At the r²SCAN+rVV10 shifted to the HSE06 gap level, TlSeS [C2] shows a static refractive index n(0) of 3.13, a high-frequency dielectric constant of 9.82, a refractive index n (λ = 589 nm) of 4.04, a static electronic birefringence of 0.393, a 589 nm birefringence of 0.742 and an E$_{onset}$ (direct absorption, α = 1/μm) of 1.81 eV. At the r²SCAN+rVV10 level, BaLaAs$_{2}$Se$_{6}$ [P2$_{1}$/c] shows a valence-band separation E$_{v1}$ − E$_{v2}$ of 0.00 eV.